DFT results

Calculations on cubic Si2Sr (P4332) with r2SCAN yield a mean energy of a set of vacancies of 1.10 eV.

With r2SCAN, we obtain for W5Si3-type Cr5Si3 a mean energy of a set of vacancies of 0.97 eV.

With r2SCAN, we obtain for rhombohedral AlFe3 (R-3m) a mean energy of a set of vacancies of 1.66 eV.

Calculations on orthorhombic Co2MgY2 (Immm) with r2SCAN yield a mean energy of a set of vacancies of 1.81 eV.

With r2SCAN, we obtain for BaIn2 (Imma) a mean energy of a set of vacancies of 1.10 eV.

Calculations on tetragonal FeMg3Sc4 (P4/mmm) with r2SCAN yield a mean energy of a set of vacancies of 1.52 eV.

Calculations on tetragonal Ir4Mn (I4/m) with r2SCAN yield a mean energy of a set of vacancies of 1.97 eV.

With r2SCAN, we obtain for tetragonal Fe2Ge2Y (I4/mmm) a mean energy of a set of vacancies of 1.79 eV.